First-principles data

- GeHfSiO6 in P2: DFT (PBE) (remark: doubtful: the cell and its end members may not have kept one structure) energy relative to the composition-weighted average of GeSi$_{2}$O$_{6}$ and GeHf$_{2}$O$_{6}$ in their C222 forms -3.910 meV atom⁻¹